Simulation summary

- CO2-III [Cmce]: r2SCAN+D3(BJ) CBM effective mass 0.71 mₑ
- rhombohedral SrPdBi2O6 [R3]: DFT-PBEsol CBM effective mass 1.16 mₑ
- trigonal InAl5P2As4 [P3m1], at p = 1 GPa: DFT (LDA) CBM effective mass 0.34 mₑ
- tetragonal LiAg2TaSe4 [I-4]: SOGGA (remark: doubtful) CBM effective mass 0.79 mₑ
- Ti3Pt2NiSi3 [P3m1]: DFT-r2SCAN CBM effective mass 1.91 mₑ
- rhombohedral YAlCO [R-3m], -2.4% axial strain in the [11-20] direction: vdW-DF-C09 CBM effective mass 0.36 mₑ
- monoclinic Zn6S5Te [C2]: DFT-r2SCAN CBM effective mass 0.19 mₑ
- Nb3TeI7 [P3m1]: r2SCAN+D3(BJ) CBM effective mass 0.91 mₑ